First-principles data

With transition-state theory on optB88-vdW//r2SCAN+rVV10 (no better than guessing on published processes), we obtain for the initial uptake of (1,3-cyclohexadiene)(p-cymene)ruthenium after the inhibitor (dimethylamino)trimethylsilane (100 Pa; a full layer wherever it stays) on Ru(0001) (bare) versus SiOCH, represented by methylated amorphous SiO$_{2}$ with 2.8 Si–CH$_{3}$ and 1.4 OH per nm² (precursor at 10 Pa) (remark: r2SCAN+rVV10 missed its lab check on sticking probabilities; first steps on ideal surfaces, not a film's selectivity; one patch of a glass that a learned potential made; the limits are for a further step that takes 1 s or no time; the slab may have a lower form; this approach missed its lab check on selectivity; uptake on Ru(0001) is rough; uptake on SiOCH is rough) a lower limit of log10 of the uptake rate on Ru(0001) over that on SiOCH (250 °C) of -2.5, a lower limit of log10 of the uptake rate on Ru(0001) over that on SiOCH (350 °C) of -2.1, a upper limit of log10 of the uptake rate on Ru(0001) over that on SiOCH (250 °C) of -1.5 and a upper limit of log10 of the uptake rate on Ru(0001) over that on SiOCH (350 °C) of 0.9.